DFT results

Compound & Space group & Case & Functional & Remark & Result \\
\hline
intermetallic FePt$_{3}$Ga & C2/c, monoclinic & - & DFT-r2SCAN & - & mean density of states in a window of roughly ±0.2 eV centred on E$_{F}$ 0.410 states/eV per atom; spin polarisation in the vicinity of the Fermi level -24.80 %; maximum local spin moment 3.410 μB \\
Sr3Pd2Sn3 & C2/m & (010) surface, 11.7 Å film & HSE12s & - & mean density of states in a window of roughly ±0.2 eV centred on E$_{F}$ 0.536 states/eV per atom \\
intermetallic SrAuZn$_{2}$Sn & I4mm, tetragonal & (100) surface, 8.9 Å film & DFT-PBEsol & doubtful & mean density of states in a window of roughly ±0.2 eV centred on E$_{F}$ 0.358 states/eV per atom \\
intermetallic AuAl & Pnma, orthorhombic & (100) surface, 6.2 Å film & rVV10 & - & mean density of states in a window of roughly ±0.2 eV centred on E$_{F}$ 0.332 states/eV per atom \\